Computed values

The etch reaction SnF4(s) + CH3COOH(g) → SnF3(CH3COO)(g) + HF(g) of SnF₄ (bulk) [I4/mmm] was studied in ωB97M-V//r2SCAN+rVV10 (remark: only r2SCAN+rVV10 has a lab check's verdict), where its overall reaction energy per atom removed equals 1.66 eV.
Within ωB97M-V//r2SCAN+rVV10, the reaction Hf* + 4 F* + 3 Si(CH3)3(OCH3)(g) → Hf vacancy + HfF(OCH3)3(g) + 3 SiF(CH3)3(g) at a top Hf atom (originally bonded to 6 F; already out on the surface, 6.3 Å from its lattice site) on fluorinated (1̄11)-oriented slab of monoclinic HfO₂ with 18.3 × 10¹⁴ fluorine atoms per cm² (for a reconstructed variant of the surface, lateral cell area 1.31 nm²) (remark: r2SCAN+rVV10 missed its lab check on which materials etch; the surface has many rebuilt forms, and lower ones may exist; the surface is metastable, as it has a lower form) is found to have an overall reaction energy per atom removed of 2.28 eV.
Within ωB97M-V//r2SCAN+rVV10, the reaction Al* + 3 F* + 2 SiCl4(g) → Al vacancy + AlFCl2(g) + 2 SiFCl3(g) at a top Al atom (originally bonded to 6 F) on sixfold-coordinated site on the α-AlF₃ (011̄2) surface (1.92 nm² slab cell) (remark: r2SCAN+rVV10 missed its lab check on which materials etch) is found to have an overall reaction energy per atom removed of 4.91 eV.
The reaction Ca* + 2 F* + 2 PMe3(g) → Ca vacancy + CaF2(PMe3)2(g) at a top Ca atom (originally bonded to 7 F) on CaF2(111) (1.52 nm² cell) was studied in rev-vdW-DF2//r2SCAN+rVV10 (remark: not checked against measurements), where its overall reaction energy per atom removed equals 4.43 eV.